Calculated properties

1. YInN2 (C2/m), C2/m order: r²SCAN (remark: doubtful: it includes the strain energy of another functional's geometry) formation energy -0.97 eV per atom
2. ScCo6Ge6 (P6/mmm): RPBE (remark: doubtful: it includes the strain energy of another functional's geometry) formation energy -0.28 eV per atom
3. ordered MgSn0.5Ge0.5O3 (R3): SevenNet-l3i5 (machine-learned potential) formation energy -2.06 eV per atom
4. AgAlSi2N4 (I-4): PBE+D2 (remark: doubtful: it includes the strain energy of another functional's geometry) formation energy -0.86 eV per atom